With LDA, we obtain for Mo1 Te4 W1 (space group Pmn21) a volume of 24 Å³/atom. Calculations on B3 beryllium selenide (-1.2% uniaxial strain along [111]) with PBEsol yield a volume of 17 Å³/atom. With PBEsol, we obtain for GeSi3C4 (space group P3m1) (-0.75% uniaxial strain along [0001]) a volume of 11 Å³/atom. Calculations on In1 O7 Sc1 Si2 (space group C2/m) with SevenNet-0 (machine-learned potential) yield a volume of 12 Å³/atom.